Ga2Al4N3As3 (Cm), +1.6% uniaxial strain along [100] by PBEsol => longest distance from N to its first shell of neighbours 2.111 Å, mean transverse strain -0.451 %